hexagonal strontium difluoride in P$\bar{6}$2m; DFT-r2SCAN; E$_{hull}$ 33 meV/atom; cohesive energy E$_c$ 5.39 eV/atom; mass density 4.78 g/cm³; vs experimental value: SrF2 (Fm-3m): cohesive energy 367.1 kcal/mol, or 5.306 eV per atom, density 4.24 g/cm³ (293 K)